SrLaAg2Pb2 (P-3m1)
functional: DFT (r2SCAN)
density of states within about 0.2 eV of the Fermi energy: 0.474 states/eV per atom

Si₂VZr₂ (P4/mbm)
functional: DFT-PBEsol
stiffness matrix element C33: 247.1 GPa
stiffness matrix element C44: 139.7 GPa
isotropic Poisson ratio (VRH): 0.224
longitudinal acoustic velocity (polycrystalline average): 7.231 km s⁻¹
S-wave velocity of the polycrystalline material: 4.313 km s⁻¹
Debye temperature Θ_D from the average sound velocity: 557.7 K

Mo3Rh (Fm-3m)
functional: HISS
volume per atom: 14.9 Å³/atom

CoOTe (P4/nmm)
functional: hybrid DFT (HSE06)
calculated bandgap: 0.00 eV

Mg₂Pb₃S₃Se₂ (R-3m)
functional: optB88-vdW
formation energy per atom: -0.98 eV/atom

AsBrTe (P6₃mc)
functional: MACE-MPA-0+D3(BJ) (machine-learned potential)
volume per atom: 29.9 Å³/atom

Al₃AsSb₂ (P3m1)
functional: DFT-PBEsol
remark: without LO-TO splitting
ω_max(Γ): 354 1/cm

LiNi₉Pd₂ (P-3m1)
functional: r2SCAN+SOC
total magnetic moment per atom: 0.55 μ_B/atom

Al₄CuIr₂Ni (C222)
functional: hybrid DFT (HSE06)
min. optical phonon freq. at Γ (imag. as negative): 104.8 1/cm

Bi₄CdSb₄Se (R3m)
functional: DFT (r2SCAN)
density of states within about 0.2 eV of the Fermi energy: 0.096 states/eV per atom

AsKZn (P6₃/mmc)
functional: hybrid DFT (HSE06)
formation energy per atom: -0.56 eV/atom

BaCu2Ga2 (I4/mmm)
functional: DFT-PBEsol
density of states within about 0.2 eV of the Fermi energy: 0.583 states/eV per atom
directionally averaged bare plasma frequency: 5.202 eV
unscreened plasma energy in the basal plane: 5.727 eV
ω_p ∥ c: 3.946 eV
directionally averaged resistivity–mean free path product: 11.64 10⁻¹⁶ Ω m²
(ρλ)_ab: 10.04 10⁻¹⁶ Ω m²

Ag2O3 (Fdd2), -3% biaxial strain in the (100) plane
functional: hybrid DFT (HSE06)
calculated min. direct gap: 2.209 eV
E_strained − E_unstrained: 13.53 meV per atom
average in-plane stress (tensile positive): -5.888 GPa

RhTaZr₂ (Cmmm)
functional: LDA (VWN)
density of states within about 0.4 eV of the Fermi energy: 0.913 states/eV per atom

Se₃SnTeZr (P3m1)
functional: r2SCAN+rVV10
formation energy per atom: -0.91 eV/atom

CrB4 (Immm)
functional: vdW-DF3-opt1
density of states within about 0.2 eV of the Fermi energy: 0.110 states/eV per atom

YOs2Al2B (P4/mmm)
functional: TM
density of states within about 0.2 eV of the Fermi energy: 0.375 states/eV per atom

AgCaPd₂Zn₂ (P-3m1)
functional: BEEF-vdW
incompressibility: 60 GPa

Cu₂SrZn₂Zr (P-3m1)
functional: r2SCAN+SOC
formation energy per atom: -0.22 eV/atom

Lu₂Ni₃Ru (R-3m), (10-10)-plane biaxial strain: -1.2%
functional: PET-OMat-S (machine-learned potential)
remark: without LO-TO splitting
ω_max(Γ): 286 1/cm

AlInTe₃ (P2₁/m)
functional: DFT (LDA)
calculated bandgap: 0.35 eV

C₂MoV (P6₃/mmc)
functional: DFT-PBEsol
incompressibility: 338 GPa

Cs4Na4PoTe3 (I4mm)
functional: r2SCAN+rVV10
volume per atom: 40.1 Å³/atom

Cd₂HfO₆Sn (R3)
functional: DFT (LDA)
m_e*: 0.27 mₑ

ordered W₀.₅Mo₀.₅S₁.₇₅Se₀.₂₅ (P3m1), +1.5% biaxial strain in (0001), no Poisson relaxation
functional: HSE06+D3(BJ)
calculated min. direct gap: 1.625 eV
E_strained − E_unstrained: 7.702 meV per atom
average in-plane stress (tensile positive): 4.712 GPa

W2RuAl (I4/mmm)
functional: SevenNet-l3i5 (machine-learned potential)
remark: doubtful: the cell is unstable against strain in DFT
stiffness matrix element C44: 87.19 GPa
isotropic Poisson ratio (VRH): 0.422

AuGeY₂ (Amm2)
functional: DFT (LDA)
density of states within about 0.2 eV of the Fermi energy: 0.523 states/eV per atom
average v_F: 3.298 10⁵ m/s

STe₅Zn₆ (Cm), +2% biaxial strain in (001), no Poisson relaxation
functional: rVV10
E_strained − E_unstrained: 6.609 meV per atom
average in-plane stress (tensile positive): 1.827 GPa

BHf₅N₄ (I4/m), pressurized to 6 GPa
functional: DFT-PBEsol
calculated bandgap: 0.00 eV

BeNNa (P6₃/mmc)
functional: DFT (LDA)
min. optical phonon freq. at Γ (imag. as negative): 162.9 1/cm

C₃Nb₂Si₃W₄ (P3m1)
functional: DFT (r2SCAN)
300 K lattice-scattering resistivity in the basal plane: 75.38 μΩ·cm
phonon-limited resistivity along the c axis at 300 K: 570.4 μΩ·cm
EPC constant λ: 0.584
electron mean free path (EMFP) at 300 K: 2.856 nm

PbS2 (I4/mcm), +3.6% uniaxial strain along [100]
functional: SCAN+rVV10
volume per atom: 23.6 Å³/atom